Calculated properties

When the reaction Ir(cod)(Cp)* → Ir(cyclo[CCH2CH2CHCHCH2CH2CH])(Cp)* + H* on Ir(111) precovered with 5.6 CO per nm² (1.61 nm² cell, cod: 1,5-cyclooctadiene) is calculated with harmonic transition-state theory on rev-vdW-DF2 (remark: this method missed its lab check on clean surfaces' barriers; may be too fast, as any rise to the separated fragments isn't counted), the log10 of the forward rate constant in s⁻¹ at 200 °C is 6.6, the log10 of the forward rate constant in s⁻¹ at 300 °C is 7.7 and the log10 of the forward rate constant in s⁻¹ at 400 °C is 8.6.
We ran harmonic transition-state theory on RPBE//rev-vdW-DF2 on the reaction Ru(hfac)2(CO)2* → Ru(CF3C(O)CC(CF3)O)(hfac)(CO)2* + H* on Ru(0001) precovered with 3.8 NH per nm² (1.59 nm² cell, hfac: hexafluoroacetylacetonate) (remark: may be too fast, as any rise to the separated fragments isn't counted; the reactant is unbound in this method, so this means little) and found that its log10 of the forward rate constant in s⁻¹ at 200 °C is -7.0, its log10 of the forward rate constant in s⁻¹ at 300 °C is -3.6 and its log10 of the forward rate constant in s⁻¹ at 400 °C is -1.2.
When the reaction Al(CH3CH(CH2)CH3)* + H* → Al* + CH3CH(CH3)CH3* on Al/Cu-terminated θ-CuAl2(101) is calculated with harmonic transition-state theory on optB88-vdW//rev-vdW-DF2 (remark: the same calculation in rev-vdW-DF2 missed its lab check on barriers), the log10 of the forward rate constant in site⁻¹ s⁻¹ at 200 °C and unit coverages is -3.9, the log10 of the forward rate constant in site⁻¹ s⁻¹ at 300 °C and unit coverages is -0.9, the log10 of the forward rate constant in site⁻¹ s⁻¹ at 400 °C and unit coverages is 1.2 and the log10 k$_b$ (s⁻¹ per site, unit coverages) at 300 °C is -2.3.
When the reaction ScBr2* + H* → ScBr* + HBr* on Sc/Si-terminated ScSi(010) (axes c < a < b) is calculated with harmonic transition-state theory on r2SCAN+rVV10//rev-vdW-DF2 (remark: the same calculation in rev-vdW-DF2 missed its lab check on barriers; no saddle, and the path may rise further), the log10 of the forward rate constant in site⁻¹ s⁻¹ at 200 °C and unit coverages is -24.4, the log10 of the forward rate constant in site⁻¹ s⁻¹ at 300 °C and unit coverages is -17.7 and the log10 of the forward rate constant in site⁻¹ s⁻¹ at 400 °C and unit coverages is -12.9.